Computed values

VCr2Si6 [C222] was studied in r2SCAN meta-GGA, where its net magnetic moment μ equals 0.11 Bohr magnetons per atom. Within r2SCAN meta-GGA, CaEu2WO6 [No. 12] is found to have a mean atomic volume of 13.7 Å³ per atom. GdHf2TaB6 [No. 6] was studied in r2SCAN meta-GGA, where its modulus of rigidity equals 159 GPa and its modulus of elasticity equals 374 GPa. LaOsPH [P4/nmm] was studied in r2SCAN meta-GGA, where its theoretical bandgap equals 0.00 eV.